Computed values

V$_{2}$SiO$_{4}$ in Pnma, no. 62, (100) surface, outermost layer V, subsurface 2 O by r2SCAN+U => surface energy 1.18 J m-2